Simulation summary

PET-MAD-S 1.6 (machine-learned potential) gives TlLiGeF₆ (P312) a C44 of 13.38 GPa, a Voigt-Reuss-Hill Poisson ratio ν_VRH of 0.310, a longitudinal wave speed c_L in a polycrystal of 3.239 km/s, a speed of sound (shear waves, polycrystal) of 1.701 km/s and a θ_D from elastic constants of 227.0 K.
HSE predicts that HgCaBr₂ (R3̄m) has a C44 of -0.02 GPa.
PET-MAD-S 1.6 (machine-learned potential) gives AgBO2 (I-42d) a C44 of 94.22 GPa, a Voigt-Reuss-Hill Poisson ratio ν_VRH of 0.312, a longitudinal wave speed c_L in a polycrystal of 6.806 km/s, a speed of sound (shear waves, polycrystal) of 3.554 km/s and a θ_D from elastic constants of 564.4 K.
Stillinger-Weber (force field) predicts that HgCd₅S₂Te₄ (P3m1) has a C44 of 20.71 GPa, a Voigt-Reuss-Hill Poisson ratio ν_VRH of 0.294, a longitudinal wave speed c_L in a polycrystal of 3.584 km/s, a speed of sound (shear waves, polycrystal) of 1.936 km/s and a θ_D from elastic constants of 205.5 K.